Computed values

At the r2SCAN on r2SCAN+rVV10 geometries level, a surface Rh atom (bonded to 9 Rh, and to Cl of the adsorbate; level with the adsorbate-free surface's top heavy atom; one of 6 alike) beside intact adsorbed TiCl4 on pristine rhodium (111) substrate (coverage 1.01 per nm²) shows a Bader atomic charge q(Rh) in the electronic ground state of 0.06 e, a Q_Bader of Rh (final state, incl. core-hole charge) of -0.06 e and a spread of the Rh 3d5/2 initial-state shifts across like atoms (highest minus lowest) of 0.13 eV.